DFT results

RPBE//rev-vdW-DF2 gives surface decomposition of HCHO* to HCO* + H* on the Si termination of tetragonal-phase MoSi₂(112) (remark: not checked against measurements) a ΔEr (each adsorbed species calculated separately) of 0.29 eV. rev-vdW-DF2//r2SCAN+rVV10 gives the reaction O-H* + Ru(EtCp)2 → O-Ru(EtCp)* + EtCpH (Ru(EtCp)2 = bis(ethylcyclopentadienyl)ruthenium) at a full inhibitor layer of acetic acid (bound by AcOH + OH* → C2H3O2* + H2O; 4.1 per nm²), less one molecule per cell, on amorphous TiO₂ surface with an OH density of 4.1 nm⁻² (1.46 nm² supercell) (remark: not checked against measurements; one patch of a glass that a learned potential made) a ΔE_rxn (separated reactants → adsorbed products) of -0.23 eV.